Calculated properties

Task: estimate the DFT (PBEsol) result for the band of the scissor of NH2 bonded to Hf and Si (2 modes per cell) at the reacting site after the step N-H* + N-Hf(NH2)3* → (N)2Hf(NH2)2* + NH3 (earlier: HfCl4 binds at N-H and loses Cl as HCl, then NH3 replaces the grafted group's Cl with NH2, releasing HCl (three times)) on β-Si3N4(0001) with 6.0 NH2 and 6.0 NH per nm² (1.5 nm² cell) (remark: not checked against measurements; the product may have lower forms).
Answer: IR intensity per cell with the field normal to the surface 6.7 km/mol

Q: What does DFT (r2SCAN) give for a Ga atom (bonded to 5 O; 3.15 Å from the defect) at an O vacancy holding two H (charge +2; as one H on metal and a hydroxyl; the missing O was bonded to 3 Ga; nearest metals Ga at 1.6 Å, Ga at 2.6 Å, Ga at 3.0 Å, Ga at 3.3 Å and Ga at 3.3 Å) in amorphous Ga-Zn-O with Ga:Zn = 5:1 (remark: such values missed their lab check; a learned potential made the glass; the sign means little, as η is near 1)?
A: The ⁷¹Ga QCC (C_Q) is 9.3 MHz and the η_Q is 0.97.

Q: What does DFT (r2SCAN) give for an O atom (bonded to 1 In and 2 Ga; 2.87 Å from the defect) at an O vacancy holding one H (charge -1; as H on metal; the missing O was bonded to 1 In, 2 Ga and 1 Zn; nearest metals Zn at 2.1 Å, In at 2.2 Å, Ga at 2.2 Å, Ga at 2.8 Å and Zn at 3.1 Å) in amorphous phase of In-Ga-Zn-O with 1:4:1 cation stoichiometry (remark: not checked against measurements; a learned potential made the glass; it may ionize in a larger cell; metals trap two of the electrons, and in HSE06 such forms are almost never as stable as charge +1; without the cell's charged background, about 0.2 eV higher per unit of positive charge; with the core hole its sign may differ)?
A: The initial-state O 1s core-level binding energy shift relative to the O average in the defect-free film is -0.25 eV and the initial-state O 1s core-level binding energy shift relative to the same atom in the defect-free structure is 0.17 eV.

Task: estimate the rev-vdW-DF2 result for the reaction Ru(acac)2(CO)2* → Ru(acac)(CO)2* + acac* on Al-terminated RuAl(100) precovered with 4.3 C2H5 per nm² (1.61 nm² cell, acac: acetylacetonate) (remark: this method missed its lab check on clean surfaces' barriers; the clean surface was searched harder than the layer; only an estimate, as no saddle converged; it binds differently on the clean surface).
Answer: difference in gas-referenced transition-state energy between the covered and clean surfaces (covered − clean) 2.59 eV

Q: What does one-shot HSE06 on r2SCAN+rVV10 orbitals and geometries give for a free-standing (100) film of 4 cation layers cut from non-polar orthorhombic (Pbcn) Hf0.5Zr0.5O2 (indexed on a 4.9 × 5.7 × 5.2 Å cell, Hf and Zr in alternate planes, bare) (remark: not checked against measurements; it may have no barrier to the lower form; only metastable)?
A: The surface formation energy (mean of both faces) is 1.9 J m-2 and the ΔE vs. bulk monoclinic (P21/c) is 954.4 meV per cation.

Task: estimate the DFT (r2SCAN) result for a carbon-on-oxygen substitution paired with hydrogen at an interstitial site (C_O–Hᵢ) in α-alumina [R3̄c] (total spin moment of 0 μB in the +3 charge state and 1 μB in the +2 charge state, with a metastable structure in the +2 charge state) (remark: it has rearranged away from the named sites; one charge is never the lowest (negative U); one vibration describes it poorly; such values missed their lab check).
Answer: Huang–Rhys factor in charge state +3, starting from the geometry of charge state +2 30, effective phonon energy at charge +3, +3/+2 configuration coordinate 83 meV, Huang–Rhys factor in charge state +2, starting from the geometry of charge state +3 69, effective phonon energy at charge +2, +3/+2 configuration coordinate 57 meV and PL band width W(0 K) for electron capture by the +3 state 0.67 eV

Task: estimate the DFT (PBEsol) result for a single Mn adatom at a close-packed step of Ag(100) (remark: the same calculation in r2SCAN+rVV10 missed its lab check on metal adatoms).
Answer: adatom binding energy at the foot of the step, relative to the free atom (negative if bound) -3.002 eV

Q: What does optB88-vdW//rev-vdW-DF2 give for C2H5 adsorbed on Mo(110) precovered with 1.7 C6H6 per nm² (1.75 nm² cell) (remark: the same calculation in rev-vdW-DF2 missed its lab check on clean surfaces; the clean surface's cell may differ in width)?
A: The shift in adsorption energy vs. the clean surface (positive if weaker) is 0.13 eV.

Q: What does HSE06-D3(BJ)//r2SCAN+rVV10 give for the etch step *OH + *OH → *O + H2O(g) (H2O forming from OH and a neighbouring OH; once the site has reacted with 2 HBr) on bare m-ZrO₂(001) surface (in-plane supercell area: 1.07 nm2) (remark: not checked against measurements; a higher saddle may lie on the way; the initial surface may have a lower form; the saddle covers only a later part of the step; the surface is metastable, as it has a lower form)?
A: The activation barrier from the start of the path is 0.16 eV and the E_a,overall (largest rise from any state to a later one, incl. desorption) is 1.36 eV.

Q: What does ωB97M-V//ωB97X-D3(BJ) give for the gas-phase dissociation Cu(nacnac)(CNMe)⁺ → Cu(nacnac)⁺ + CNMe (CNMe: methyl isocyanide, nacnac: N,N'-dimethyl-2,4-pentanediiminato) (remark: not checked against measurements)?
A: The energy change on dissociation at 0 K is 1.99 eV.

Task: estimate the transition-state theory on HSE06-D3(BJ)//r2SCAN+rVV10 with a CCSD(T) cluster correction result for the reaction Ga(CH3)2* + H* → GaCH3* + CH4(g) (elimination from an adsorbed fragment; the group's CH3 leaves with the other site's H, and its Ga atom bonds to that site) at the two atoms of one dimer (Si-Ga(CH3)2 and Si-H) on (2×1)-reconstructed Si(001) slab with the remaining surface sites capped by H atoms (computational cell spanning 2.36 nm^2) (remark: not checked against measurements).
Answer: base-10 logarithm of the rate constant in s⁻¹ for crossing the activation barrier at 400 °C -3.9, base-10 logarithm of the rate constant in s⁻¹ for crossing the activation barrier at 600 °C -0.1, base-10 logarithm of the rate constant in s⁻¹ for crossing the activation barrier at 800 °C 2.3 and base-10 logarithm of the rate constant in s⁻¹ for crossing the activation barrier at 1000 °C 4.0

Q: What does rev-vdW-DF2 give for the band of the bend of OH bonded to Ga and In (the higher in wavenumber of 2 such; one mode per cell) at the reacting site before the step O-GaMe2* + H2O → O-GaMe(OH)* + CH4 (earlier: GaMe3 binds at O-H and loses Me as CH4) on amorphous InGaZnO₄ with 6.9 OH/nm² (slab model with a cell area of 1.2 nm²) (remark: not checked against measurements; one small patch, and a learned potential made the glass)?
A: The IR intensity per cell with the field normal to the surface is 7.8 km/mol.

Task: estimate the optB88-vdW//rev-vdW-DF2 result for the Co(CO)₃(NO)* → Co(CO)₂(NO)* + CO* step on a mixed Al/Co-terminated CoAl(110) slab carrying 3.3 co-adsorbed C₂H₅ per nm² (periodic surface cell of 0.91 square nanometres) (remark: the same calculation in rev-vdW-DF2 missed its lab check on clean surfaces' barriers; the saddle has no imaginary mode on a rigid slab; the clean surface's value is doubtful; further bonds break past the saddle).
Answer: difference in gas-referenced transition-state energy between the covered and clean surfaces (covered − clean) -0.49 eV

Q: What does r2SCAN+rVV10 give for the removal of one surface atom as CF(g) on initially bare diamond(100), with symmetric dimers (2×1), after adsorbing 4.0 HF per nm² (1.01 nm² cell) (remark: not checked against measurements; an upper bound; its electronic state is in doubt; r2SCAN+rVV10's magnetism here may be an artefact)?
A: The E_removal (easiest site found, any ligands from the surface) is 8.41 eV.

Task: estimate the r2SCAN+rVV10 result for the band of the torsion of OH bonded to Hf (mixed with the antisymmetric Hf-O stretch of OH bonded to two Hf; the lower in wavenumber of 2 such; one mode per cell) on amorphous HfO2 with 6.7 OH per nm² (1.2 nm² cell) (remark: not checked against measurements; one small patch, and a learned potential made the glass; less sure, as it couples to atoms that were held).
Answer: IR intensity per cell with the field normal to the surface 35 km/mol

Task: estimate the r2SCAN on r2SCAN+rVV10 geometries result for a Cl atom (in AlClHO; bonded to Al; accepting an H bond from O) of the adsorbed product of the step O-AlMeCl* + H2O → O-AlCl(OH)* + CH4 (earlier: AlMe2Cl monomer binds at O-H and loses Me as CH4) on hydroxylated (0001) surface of hexagonal La₂O₃ with 10.0 OH groups per nm² (adsorption density 0.83 nm⁻²) (remark: one of several forms of this termination; the surface is metastable, as it has a lower form; the product may have lower forms; a little less sure, as it converged slowly).
Answer: final-state Bader charge of Cl, including the core-hole charge 0.00 e and extra electrons in the adsorbate's Bader volumes with the core hole relative to the ground state (overestimate of charge transfer) 0.13